Simulation summary

| Formula | Space group | Functional | b-axis hole mass m_h,b [m_e] | Effective hole mass parallel to a [m_e] |
|---|---|---|---|---|
| K2CdBrCl3 | Immm, #71 | r2SCAN+rVV10 | 0.43 | 0.95 |